First-principles data

Task: estimate the r²SCAN+D4 result for GaSe$_6$Br$_3$ [C2/m, no. 12].
Answer: ΔH$_f$ -0.35 eV/atom

Task: estimate the r²SCAN+rVV10 result for TlLuHgTe$_3$ [Cmcm, no. 63].
Answer: ΔH$_f$ -0.80 eV/atom

Q: What does PBE give for Na$_7$Bi$_2$ [Pn$\bar{3}$m, no. 224]?
A: The ΔH$_f$ is -0.25 eV/atom.

Q: What does r2SCAN give for PmCd$_4$Zn$_2$ [I4/mmm, no. 139]?
A: The ΔH$_f$ is -0.15 eV/atom.